{"compound": "Sr3ScRhO6", "space_group": "R-3c", "system": "Rh and Sc on each other's sites, charge: 0", "method": "r2SCAN", "energy to exchange two nearby atoms [eV]": 2.14}
{"compound": "Ba3Y2Cu2PtO10", "space_group": "C2/m", "system": "Cu and Pt on each other's sites, charge: 0", "method": "r2SCAN", "energy to exchange two nearby atoms [eV]": 1.22}
{"compound": "Ag2GaAlO4 (silver gallium aluminum oxide)", "space_group": "P-3m1, no. 164", "system": "pair of Al_Ga and Ga_Al antisite defects, charge: 0", "method": "r2SCAN", "energy to exchange two nearby atoms [eV]": -0.10}
{"compound": "CdZn3S4", "space_group": "P-43m", "system": "Cd and Zn on each other's sites, charge: 0", "method": "r2SCAN", "energy to exchange two nearby atoms [eV]": -0.08}
{"compound": "AgBiMo4O14 (silver bismuth molybdenum oxide)", "space_group": "I4, no. 79", "system": "pair of Ag_Bi and Bi_Ag antisite defects, charge: 0", "method": "r2SCAN", "energy to exchange two nearby atoms [eV]": 0.16}
{"compound": "strontium zirconate", "space_group": "Pnma, no. 62", "system": "pair of Sr_Zr and Zr_Sr antisite defects, charge: 0", "method": "r2SCAN", "energy to exchange two nearby atoms [eV]": 3.90}
{"compound": "ScFe6Ge4", "space_group": "R-3m", "system": "Fe and Ge on each other's sites, charge: 0", "method": "r2SCAN", "energy to exchange two nearby atoms [eV]": 2.04}
{"compound": "CdAlBiTe (cadmium aluminum bismuth telluride)", "space_group": "R3m, no. 160", "system": "pair of Al_Cd and Cd_Al antisite defects, charge: 0", "method": "r2SCAN+rVV10", "energy to exchange two nearby atoms [eV]": 0.43}